rev-vdW-DF2 gives MoOCl4 adsorbed on Si-terminated tetragonal MoSi2(112) precovered with 6.5 CH3 per nm² (1.24 nm² cell) (remark: the surface itself rearranges; the layer rearranges into a higher form than its reference, and a lower one may exist; an adsorbed state may be short-lived; the layer has a lower arrangement that the search missed; may include a further rebuilding of the surface) a Mo-O bond length within the adsorbate of 2.09 Å.